Calculated properties

An ordered monolayer of the thiol C18H38S (R-SH → RS* + ½ H2, R = octadecyl) on bare WC(0001), ending in W (5.47 molecules/nm², 2 per cell) was studied in optB88-vdW on rev-vdW-DF2 geometries (remark: this kind of calculation missed its lab check; such changes were mostly too negative; noisy by about 0.05 eV), where its change in work function on coating equals -2.42 eV. Within r2SCAN+rVV10 on rev-vdW-DF2 geometries, an ordered monolayer of the thiol C11H25NS (R-SH → RS* + H*, R = 11-aminoundecyl, H* on a surface anion) on bare wurtzite ZnO(10-10) (4.47 molecules per nm², 3 per cell) (remark: not checked against measurements) is found to have a reaction energy per molecule (from the uncoated surface and the gas, negative if favourable) of -2.90 eV. Within r2SCAN-D4/SMD//B3LYP-D4, wet-chemical oxidation of the Si-Si bond in the SiGe model cluster Si(OH)3-Si(SiH3)2GeH3 by aqueous peracetic acid (3 extra explicit H2O, [etchant] = 1 M, multistep oxidation pathway) (remark: this method missed its lab check) is found to have a Gibbs energy of the reactant complex relative to the separated reactants (25 °C) of 7.8 kJ/mol, a Gibbs energy of the first transition state relative to the separated reactants (Si-O forms and H transfer, 25 °C) of 57.3 kJ/mol, a Gibbs energy of the first intermediate relative to the separated reactants (adduct, 25 °C) of 45.3 kJ/mol, a Gibbs energy of the second intermediate relative to the separated reactants (adduct, 25 °C) of 33.1 kJ/mol, a Gibbs energy of the third transition state relative to the separated reactants (Si-O forms, Si-Si breaks, O-O breaks and H transfer, 25 °C) of 26.4 kJ/mol and a Gibbs energy of the product complex relative to the separated reactants (25 °C) of -494.9 kJ/mol. gaseous AsFBr2 (name: dibromofluoroarsine) was studied in binary-encounter-Bethe (BEB) theory on G0W0 levels//ωB97X-D3(BJ) (remark: not checked against measurements), where its electron energy at the peak of the ionization cross section equals 68 eV.